Compound & Case & Method & Remark & Result \\
\hline
breaking of the Si-O bond in a cluster model of SiO₂, Si(OH)₃-OSi(OH)₃, on reaction with HF in the aqueous phase & 2 further explicit waters, etchant at 1 mol/L, associative path & ωB97M-V/C-PCM//B3LYP-D4 & this method missed its lab check & activation free energy at 25 °C (largest rise from the reactants or any earlier minimum) 65.2 kJ/mol; log₁₀(k_TST/s⁻¹) per bond (25 °C, [etchant] = 1 M) 1.4 \\
wet-chemical oxidation of the Si-H bond of SiF₃-H by H₂O₂ with added HF in aqueous solution & 3 further explicit waters, etchant at 1 mol/L, its parts already together, multistep oxidation & ωB97M-V/SMD//B3LYP-D4 & this method missed its lab check & activation free energy at 25 °C (largest rise from the reactants or any earlier minimum) 80.2 kJ/mol; log10 of the Eyring rate constant per bond (s⁻¹) at 25 °C and 1 M preassociated etchant -1.3 \\
the aqueous cleavage of the Ti-O bond of Ti(OH)3-OTi(OH)3 (a cluster model of TiO2) by water & 1 further explicit water, in pure water, hydrolysis & LC-ωPBE-D3(BJ)/SMD//B3LYP-D4 & this method missed its lab check; the metal has fewer neighbors than in many solids, so may react far more easily than its film; the metal may hold too few waters; ωB97M-V's barriers on metals are below measured ones; forms with a further bridge, which can be much lower, were left out & activation free energy at 25 °C (largest rise from the reactants or any earlier minimum) 48.4 kJ/mol; base-10 logarithm of the per-bond Eyring rate (s⁻¹) in neat water at 25 °C 4.3 \\
the aqueous oxidation of the Ga-P bond of Ga(OH)2(H2O)-PH2 (a cluster model of GaP) by H2O2 & no further explicit waters, etchant at 1 mol/L, an alternative to the lowest path found, multistep oxidation & LC-ωPBE-D3(BJ)/SMD//B3LYP-D4 & this method missed its lab check; the metal has fewer neighbors than in many solids, so may react far more easily than its film; the metal may hold too few waters; ωB97M-V's barriers on metals are below measured ones & activation free energy at 25 °C (largest rise from the reactants or any earlier minimum) 117.0 kJ/mol \\
the aqueous oxidation of the Si-Si bond of Si(OH)3-SiH2OH (a cluster model of silicon) by H2O2 & 3 further explicit waters, etchant at 1 mol/L, multistep oxidation & DLPNO-CCSD(T)/CBS//B3LYP-D4 plus ωB97M-V/SMD solvation & this method missed its lab check & activation free energy at 25 °C (largest rise from the reactants or any earlier minimum) 90.0 kJ/mol; log₁₀(k_TST/s⁻¹) per bond (25 °C, [etchant] = 1 M) -3.0 \\
reaction in water in which H₂O₂, acting with HCl, oxidizes the Ge–Si bond of Ge(OH)₃-SiH₃ (a molecular model of SiGe) & 3 further explicit waters, etchant at 1 mol/L, its parts already together, multistep oxidation & r2SCAN-D4/SMD//B3LYP-D4 & this method missed its lab check; ωB97M-V's barriers for Ge and SiGe are far above those from measured etch rates & Gibbs energy of activation at 25 °C taken as the largest increase from the reactants or any preceding minimum on or off the reaction path 60.7 kJ/mol; log10 of the Eyring rate constant per bond (s⁻¹) at 25 °C and 1 M preassociated etchant 2.2 \\
Si-Si oxidation by ClO⁻(aq) at SiH₂-Si (edge of H-passivated Si10 cage, Si(100) cluster model) & 3 further explicit waters, etchant at 1 mol/L, multistep oxidation & ωB97M-V/SMD//B3LYP-D4 & this method missed its lab check; only the oxidant's O transfer was searched, and its Cl transfer may be much faster & activation free energy at 25 °C (largest rise from the reactants or any earlier minimum) 61.2 kJ/mol; log₁₀(k_TST/s⁻¹) per bond (25 °C, [etchant] = 1 M) 2.1; decimal logarithm of the second-order Eyring rate coefficient per bond in dm³ mol⁻¹ s⁻¹ at 25 °C and infinite dilution 2.1 \\
reaction in water in which H₂O₂, acting with HF, oxidizes the Si–Ge bond of Si(OH)₃-GeH₃ (a molecular model of SiGe) & 3 further explicit waters, etchant at 1 mol/L, its parts already together, multistep oxidation & r2SCAN-D4/SMD//B3LYP-D4 & this method missed its lab check; ωB97M-V's barriers for Ge and SiGe are far above those from measured etch rates & activation free energy at 25 °C (largest rise from the reactants or any earlier minimum) 53.7 kJ/mol; log10 of the Eyring rate constant per bond (s⁻¹) at 25 °C and 1 M preassociated etchant 3.4 \\
the aqueous cleavage of the Si-Si bond of Si(SiH3)F2-SiH3 (a cluster model of silicon) by HF2⁻ & 2 further explicit waters, etchant at 1 mol/L, associative path & DLPNO-CCSD(T)/CBS//B3LYP-D4 plus ωB97M-V/SMD solvation & this method missed its lab check & activation free energy at 25 °C (largest rise from the reactants or any earlier minimum) 64.2 kJ/mol; log₁₀(k_TST/s⁻¹) per bond (25 °C, [etchant] = 1 M) 1.6 \\
aqueous F⁻ attack breaking the Si-O bond of Si(CH₂OH)(OH)₂-OSiH₃ (cluster model of a low-k dielectric film or a silane monolayer) & 3 further explicit waters, etchant at 1 mol/L, associative path & ωB97M-V/SMD//B3LYP-D4 & this method missed its lab check & activation free energy at 25 °C (largest rise from the reactants or any earlier minimum) 54.7 kJ/mol; log₁₀(k_TST/s⁻¹) per bond (25 °C, [etchant] = 1 M) 3.2; decimal logarithm of the second-order Eyring rate coefficient per bond in dm³ mol⁻¹ s⁻¹ at 25 °C and infinite dilution 3.2 \\
aqueous cleavage of the Si-O bond of Si-OH at a corner of the cube Si8O12, whose other corners bear H (a cluster model of SiO2) by acid hydrolysis with H3O⁺ & 3 further explicit waters, etchant at 1 mol/L, associative path & PBE0-D3(BJ)/SMD//B3LYP-D4 & this method missed its lab check; probably too high, as the hydronium must stay beside the bond & activation free energy at 25 °C (largest rise from the reactants or any earlier minimum) 94.5 kJ/mol; log₁₀(k_TST/s⁻¹) per bond (25 °C, [etchant] = 1 M) -3.8 \\
aqueous oxidation of the Si-H bond of Si(OSiH₃)₃-H (a cluster model of silicon's native oxide) by Br₂ & 3 further explicit waters, etchant at 1 mol/L, one-step oxidation & LC-ωPBE-D3(BJ)/SMD//B3LYP-D4 & this method missed its lab check & activation free energy at 25 °C (largest rise from the reactants or any earlier minimum) 65.1 kJ/mol; log₁₀(k_TST/s⁻¹) per bond (25 °C, [etchant] = 1 M) 1.4 \\
the aqueous cleavage of the Si-F bond of Si(OH)3-F by water & 1 further explicit water, in pure water, associative path & PBE0-D3(BJ)/SMD//B3LYP-D4 & this method missed its lab check & activation free energy at 25 °C (largest rise from the reactants or any earlier minimum) 95.1 kJ/mol; base-10 logarithm of the per-bond Eyring rate (s⁻¹) in neat water at 25 °C -3.9 \\
the aqueous cleavage of the Si-Ge bond of SiH2(OH)-GeH3 (a cluster model of SiGe) by F⁻ & 3 further explicit waters, etchant at 1 mol/L, associative path & ωB97M-V/SMD//B3LYP-D4 & this method missed its lab check; rough, as its top isn't a saddle; ωB97M-V's barriers for Ge and SiGe are far above those from measured etch rates & activation free energy at 25 °C (largest rise from the reactants or any earlier minimum) 31.6 kJ/mol; log₁₀(k_TST/s⁻¹) per bond (25 °C, [etchant] = 1 M) 7.3; decimal logarithm of the second-order Eyring rate coefficient per bond in dm³ mol⁻¹ s⁻¹ at 25 °C and infinite dilution 7.3 \\
the aqueous cleavage of the Ti-O bond of Ti(OSiH3)2(OH)-OSiH3 (a cluster model of a silicate of Ti) by HF2⁻ & 3 further explicit waters, etchant at 1 mol/L, a path on which the metal first binds the new group & r2SCAN-D4/SMD//B3LYP-D4 & this method missed its lab check; rough, as its top isn't a saddle; the metal has fewer neighbors than in many solids, so may react far more easily than its film; the metal may hold too few waters; ωB97M-V's barriers on metals are below measured ones; forms with a further bridge, which can be much lower, were left out & activation free energy at 25 °C (largest rise from the reactants or any earlier minimum) 43.3 kJ/mol; log₁₀(k_TST/s⁻¹) per bond (25 °C, [etchant] = 1 M) 5.2 \\
reaction of aqueous F⁻ and NH₄⁺ with Si(SiH₃)(OH)₂-H that breaks its Si-H bond (a cluster representing silicon) & 3 further explicit waters, etchant at 1 mol/L, its parts already together, associative path & DLPNO-CCSD(T)/CBS//B3LYP-D4 plus ωB97M-V/SMD solvation & this method missed its lab check & activation free energy at 25 °C (largest rise from the reactants or any earlier minimum) 69.8 kJ/mol; log10 of the Eyring rate constant per bond (s⁻¹) at 25 °C and 1 M preassociated etchant 0.6 \\